DFT results

Ag₂SSe₃SiZn (space group #8) by MACE-MPA-0 (machine-learned potential) => lowest ω_opt(Γ) (< 0 if imaginary) 40.74 1/cm
intermetallic RhCo₆Pt (space group #187) by PET-OMat-S (machine-learned potential) => bulk modulus B 113 GPa
BiGeScTe₄, 2D sheet, +1.5% biaxial strain in its plane by r²SCAN (remark: doubtful) => IP 6.08 eV
Li₂PbS₂Se₂Sn (space group #113) by r²SCAN => harmonic mean of the directional hole effective masses 0.656 m₀, configurational energy (C2 ordering taken as zero) -5.918 meV atom⁻¹
C₄H₅IN₂O (space group #2), -4.5% biaxial strain in the (010) plane by r2SCAN+D3(BJ) (remark: doubtful) => effective mass of electrons 1.47 m₀
intermetallic MnNi₁₂Ag₃ (space group #123) by PBEsol => c13 159.7 GPa, c33 260.7 GPa, c44 118.0 GPa, largest local spin magnetic moment μ_spin 3.066 μB, isotropic Poisson ratio (VRH) 0.311, longitudinal wave speed c_L in a polycrystal 5.606 km/s
SrCaSe4 (space group P4/nbm) by LDA => optical transition energy (median) 4.035 eV
FNa₂S₂V (space group #12), at 16 GPa by PBEsol => volume 12.7 Å3/atom
C₂N₂S₂Se (space group #62), at 0.5 GPa by optB88-vdW => calculated band gap E_g 2.02 eV
KAt (space group F-43m) by mBJ+SOC => calculated band gap E_g 4.60 eV
Lu₆O₆S₂Se (space group #162) by MACE-MPA-0 (machine-learned potential) => volume 15.6 Å3/atom
Ge₃SiTa₄Zr₄ (space group #6), on the lattice of Zr4Mo4SiGe3 by r2SCAN+SOC => mean density of states in a window of roughly ±0.4 eV centred on E_F 0.501 states/eV per atom